the gas-phase oxidative addition RhCl(PF3) + PH3 → RhH(PH2)Cl(PF3) was studied in ωB97X-D3(BJ) (remark: a species has a lower, rearranged form), where its P-H distance (broken bond, in the product) equals 2.69 Å, its P-H Mayer bond order (broken bond, in the product) equals 0.06, its Rh-P distance (new bond in the product) equals 2.25 Å, its Rh-P Mayer bond order (new bond in the product) equals 1.16, its Rh-H distance (new bond in the product) equals 1.50 Å and its Rh-H Mayer bond order (new bond in the product) equals 0.91.

Within ωB97X-D3(BJ), the vapor-phase conversion of PtCl2(CO) into PtH(PH2)Cl2(CO) via PH3 oxidative addition (remark: a species has a lower, rearranged form; the bond is only partly broken in the product) is found to have a P-H distance (broken bond, in the product) of 1.63 Å, a P-H Mayer bond order (broken bond, in the product) of 0.53, a Pt-P distance (new bond in the product) of 2.41 Å, a Pt-P Mayer bond order (new bond in the product) of 0.59, a Pt-H distance (new bond in the product) of 1.67 Å and a Pt-H Mayer bond order (new bond in the product) of 0.43.